Simulation summary

compound; system; method; remark; result
AlN(10-10) clean surface; reaction TiCl4 → TiCl3* + Cl* (dissociative adsorption), surface cell area 0.93 nm²; r2SCAN+rVV10; other bonds change too; difference in zero-point energy between the product and the separated reactants (product minus reactants) 0.00 eV
Si at the Σ7 (321)[-111] symmetric tilt grain boundary in bcc W; substituting for W 0.6 Å from the boundary plane, one solute atom per 0.94 nm²; DFT-r2SCAN; this method missed its lab check; dopant or impurity segregation energy, bulk W substitutional site as zero (negative if trapped) -1.26 eV